Simulation summary

InGaSb2 in I-42d, (110) surface, 8.9 Å film
functional: DFT (r2SCAN)
ionization potential: 4.77 eV

SrMgSn in Pnma, (010) surface, 9.7 Å film
functional: DFT (r2SCAN)
ionization potential: 3.17 eV

CoOsF₆ in R3̄, No. 148, (112̄0) face, 5.2 Å thin film
functional: DFT (r2SCAN)
ionization potential: 6.89 eV

ScTeI, sheet
functional: DFT (r2SCAN)
ionization potential: 5.53 eV

TiNiGe, (110) slab, ~8 Å thick, indexed on the ordered crystal's axes
functional: optB86b-vdW
ionization potential: 4.26 eV

chromium(II) bromide (CrBr₂) in P4₂/mnm, No. 136, (001) face, 3.7 Å thin film
functional: hybrid DFT (HSE06)
ionization potential: 6.75 eV

MoSeTe in Imm2, No. 44, nanosheet, number of layers: 2
functional: rVV10
ionization potential: 5.04 eV

Cs2AgCl in Cmcm, (001) surface, 14.6 Å film
functional: DFT (r2SCAN)
ionization potential: 1.88 eV

Ga₃SeS₂, nanosheet
functional: HSE12s
remark: doubtful
ionization potential: 6.46 eV

BaCF in C2/m, No. 12, (010) face, 10.8 Å thin film
functional: PBEsol+D3
ionization potential: 3.69 eV

chalcopyrite CdSiSb₂, (110) face, 4.5 Å thin film
functional: HISS
ionization potential: 5.53 eV

SnGeSb₄Te₈, nanosheet
functional: WC
ionization potential: 4.80 eV

BiGaTeO₆ in P312, No. 149, (112̄0) face, 7.8 Å thin film
functional: HSEsol+SOC
ionization potential: 7.86 eV

AsSe2 in C2/m, sheet, 1 layer
functional: HSE06+D3
ionization potential: 5.35 eV

InGaSSe in Pmn2₁, No. 31, (110) face, 11.8 Å thin film
functional: DFT (PBEsol)
remark: doubtful: the cells may differ in a second way, such as a distortion that only some of them made, so their differences needn't come from the stated change
ionization potential: 5.44 eV

Ge₆SnSe₈ in R3̄, No. 148, nanosheet, number of layers: 2
functional: DFT (LDA)
ionization potential: 5.48 eV

Ba₂AuP, (110) slab, about 8 Å thick, orientation given in the ordered crystal's axes, with arsenic in place of the outermost phosphorus
functional: hybrid DFT (HSE06)
ionization potential: 3.11 eV

GeSi5C2 in P3m1, (11-20) surface, 8.4 Å film
functional: HSEsol
remark: doubtful: this k-mesh is coarse for a metal
ionization potential: 4.82 eV

InSbSe3, sheet
functional: hybrid DFT (HSE06)
ionization potential: 5.45 eV

Y2CrMnO6 in P21/c, (010) surface, 11.3 Å film
functional: r2SCAN+rVV10
remark: not the ground state
ionization potential: 4.69 eV

K₂MnCl₄Br₂ in I4/mmm, No. 139, (101) face, 22.6 Å thin film
functional: DFT (r2SCAN)
ionization potential: 6.67 eV

CaZrNi₂Sb₂ in R3m, No. 160, (112̄0) face, 6.5 Å thin film
functional: DFT (PBEsol)
ionization potential: 3.95 eV

Ba₂PN₃ in P1̄, No. 2, (001) face, 18.8 Å thin film
functional: DFT (LDA)
ionization potential: 2.86 eV

PtSSe in C2/m, sheet, 3 layers
functional: BEEF-vdW
ionization potential: 5.63 eV

Ba₂AuN in R3̄m, No. 166, (112̄0) face, 18.0 Å thin film
functional: WC
ionization potential: 2.13 eV

MgHgS₂ in Pna2₁, No. 33, (010) face, 12.2 Å thin film
functional: HSE12s
ionization potential: 6.80 eV

Li₂TaO₃ in C2/m, No. 12, (010) face, 4.4 Å thin film
functional: TASK
ionization potential: 4.50 eV

ScSeS in C2/m, No. 12, (110) face, 14.5 Å thin film
functional: HSEsol
ionization potential: 4.70 eV

SnGeSeTe in R3m, (010) surface, 8.3 Å film
functional: HISS
ionization potential: 5.07 eV

TeSO4 in Ima2, (100) surface, 9.9 Å film
functional: hybrid DFT (HSE06)
ionization potential: 7.09 eV

hexagonal barium bromide, (101̄0) face, 7.3 Å thin film
functional: DFT (r2SCAN)
ionization potential: 7.39 eV

AgCuF₃ in Pnma, No. 62, (100) face, 11.1 Å thin film
functional: hybrid DFT (HSE06)
remark: doubtful
ionization potential: 7.53 eV